We ran PBEsol+DMFT on tetragonal YNi2GeAs [I4mm, No. 107] (in the unit cell of YNi2GeP) and found that its maximum long-time d-shell magnetic moment in the paramagnetic phase is 0.032 μ_B, its maximum equal-time d-shell moment is 0.961 μ_B and its m*/m_band is 1.157.

When trigonal YAgSeS [P3m1, No. 156] (-0.5% equibiaxial strain in (0001)) is calculated with r2SCANh, the theoretical minimum direct band gap is 2.798 eV.

When zinc-blende CdO is calculated with DFT-HSE06, the theoretical bandgap is 0.76 eV. As measured, CdO (Fm-3m) has an optical gap of 2.3 eV.

When orthorhombic LiSi2P3 [Imm2, No. 44] (+2.25% shear deformation between [001] and [100]) is calculated with DFT-r2SCAN, the wavenumber of the lowest-lying optical phonon at the Brillouin zone centre (negative if imaginary) is 100.6 cm^-1.

When SrBeAsH [P3m1] is calculated with PBEsol+D3(BJ), the mean atomic volume is 15.2 Å³/atom.

When tetragonal WTi5C3N3 [P4mm, No. 99] is calculated with DFT (LDA), the formation energy per atom is -1.38 eV per atom.

We ran DFT-HSE06 on cubic Hf2MoAu [Fm-3m, No. 225] and found that its wavenumber of the lowest-lying optical phonon at the Brillouin zone centre (negative if imaginary) is 121.7 cm^-1.

When orthorhombic BaMgCdSb2 [F222, No. 22] is calculated with DFT (LDA) (remark: doubtful: it includes the strain energy of another functional's geometry), the alloy formation enthalpy from the I4/mmm parent compounds BaMg2Sb2 and BaCd2Sb2 is -17.29 meV per atom.

We ran DFT-PBEsol on orthorhombic Mo2CoB2 [Immm, No. 71] (+0.5% equibiaxial strain in (001)) and found that its mean atomic volume is 10.1 Å³/atom.

We ran DFT-PBEsol on trigonal RaMgPH [P3m1, No. 156] and found that its electron effective mass is 0.32 mₑ.

When CdI2-type SnSe2 (+3.38% shear deformation between [11-20] and [0001]) is calculated with CHGNet 0.3.0+D3(BJ) (machine-learned potential) (remark: doubtful: it relaxed to a cell whose proportions differ from the given one's by over 8%), the E(ε) − E(0) is 0.337 meV per atom and the shear stress σ_s is 0.145 GPa.

We ran DFT-HSE06 on rhombohedral Li4SrSb2 [R-3m, No. 166] (+3% shear deformation between [1-100] and [0001]) (remark: without LO-TO splitting) and found that its ω_max(Γ) is 393 cm^-1.

When hexagonal MgCN2 [P6_3/mmc, No. 194] (+4.5% shear deformation between [1-100] and [0001]) is calculated with DFT-r2SCAN, the theoretical bandgap is 4.21 eV.

When monoclinic Sr2Al2O5 [C2/m, No. 12] is calculated with PET-OMat-S (machine-learned potential), the Voigt–Reuss–Hill shear modulus is 60.42 GPa, the E_VRH is 152.8 GPa, the Hill-averaged Poisson ratio is 0.265, the longitudinal wave speed c_L in a polycrystal is 6.603 km/s, the polycrystalline transverse sound velocity is 3.734 km/s and the Debye temperature Θ_D from the average sound velocity is 523.6 K.

When monoclinic ZnSn2C3N6 [C2/m, No. 12] (under 16 GPa pressure) is calculated with DFT-r2SCAN (remark: without LO-TO splitting), the ω_max(Γ) is 2072 cm^-1.

When orthorhombic TaWMo4 [Cmmm, No. 65] (-3% equibiaxial strain in (010)) is calculated with EAM (force field), the mean atomic volume is 15.5 Å³/atom.